Compound & Case & Theory & Remark & Result \\
\hline
thermal atomic layer deposition of CoSi$_{2}$ on the silicon-terminated (111) surface of CoSi$_{2}$ from Co(1,4-diisopropyl-1,4-diazabutadiene)2 followed by SiH$_{2}$Cl$_{2}$ & doses: 10 Pa for 2 s then 100 Pa for 10 s, with 5 s purges, iPr-dad: 1,4-diisopropyl-1,4-diazabutadiene & a mean-field microkinetic model on rev-vdW-DF2 (worse than guessing on published processes) & this model missed its lab check; growth from the precursor alone may be false; the model has no sink for the precursor's carbon, so any that stays limits growth; some by-products' volatility is assumed; no growth of CoSi2, with solid Si3N4 favoured; that may be false, as this functional puts deposition too far uphill & net growth per cycle of cobalt at a deposition temperature of 200 °C 0.00 atoms/nm²; net growth per cycle of silicon at a deposition temperature of 200 °C 0.00 atoms/nm² \\
thermal ALD cycle CoH(PF$_{3}$)$_{4}$ / purge / O$_{3}$ / purge for Co on Co(0001) & doses: 10 Pa for 2 s then 100 Pa for 10 s, with 5 s purges & a mean-field microkinetic model on RPBE//rev-vdW-DF2 (worse than guessing on published processes) & this model missed its lab check; no growth of Co, with solid Co3O4 favoured; that may be false, as this functional puts deposition too far uphill & net growth per cycle of cobalt at a deposition temperature of 100 °C 0.00 atoms/nm²; net growth per cycle of cobalt at a deposition temperature of 200 °C 0.00 atoms/nm²; net growth per cycle of cobalt at a deposition temperature of 300 °C 0.00 atoms/nm²; net growth per cycle of cobalt at a deposition temperature of 400 °C 0.00 atoms/nm² \\